{"compound": "Sr2Rh3PdGe4", "space_group": "P-4m2", "system": "neutral Ge interstitial, 30-atom cell, from the pure elements", "method": "PET-OMAD-S (machine-learned potential)", "E_form [eV]": 1.9}
{"compound": "Co5Pt2(100) surface", "space_group": "No. 12", "system": "film thickness 8.0 Å", "method": "r²SCAN", "E_vac − EF [eV]": 4.5}
{"compound": "Mg3La3Pt2Pd(10-10) surface", "space_group": "No. 189", "system": "film thickness 19.8 Å", "method": "r²SCAN", "D(E) averaged from about 0.2 eV below to about 0.2 eV above EF [states/eV per atom]": 0.790}
{"compound": "Mg4SeTe3(11-20) surface", "space_group": "No. 160", "system": "film thickness 6.7 Å", "method": "GGA-PBEsol", "calculated direct band gap [eV]": 2.291}
{"compound": "BaPdSn3", "space_group": "No. 107", "system": "neutral palladium interstitial (Pd(i)), 25 atoms per supercell, pure elements as reference", "method": "r²SCAN+D3(BJ)", "remark": "doubtful: it includes the strain energy of another functional's geometry", "E_form [eV]": -0.2}
{"compound": "HfZrTi2As2", "space_group": "No. 107", "method": "r²SCAN", "formation energy from the elements [eV atom⁻¹]": -1.1}
{"compound": "La2SnSe5", "system": "(100) film, about 12 Å thick (on the ordered crystal's own axes)", "method": "GGA-PBEsol", "remark": "doubtful", "E_vac − EF [eV]": 5.3}
{"compound": "Na2Li2SrP2(11-20) surface", "space_group": "No. 166", "system": "film thickness 11.1 Å", "method": "GGA-PBEsol", "E_surf [J/m^2]": 0.7}
{"compound": "MnCuGa", "space_group": "P-6m2", "system": "(11-20) surface, 10.2 Å film", "method": "AM05", "total magnetic moment per atom [μ_B/atom]": 1.0}
{"compound": "Pd4Te(110) surface", "space_group": "No. 114", "system": "film thickness 3.8 Å", "method": "HSE06", "E_vac − EF [eV]": 4.9}
{"compound": "RbAuS2(101) surface", "space_group": "No. 127", "system": "film thickness 14.5 Å", "method": "HSE06", "mean nearest-neighbour (NN) spacing [Å]": 2.564, "vertical distance between the film's topmost and bottommost nuclei [Å]": 14.22, "shortest interatomic distance [Å]": 2.060}
{"compound": "ZrMoN(110) surface", "space_group": "No. 129", "system": "film thickness 9.0 Å", "method": "r²SCAN", "mean nearest-neighbour (NN) spacing [Å]": 2.181, "vertical distance between the film's topmost and bottommost nuclei [Å]": 6.948, "shortest interatomic distance [Å]": 2.140}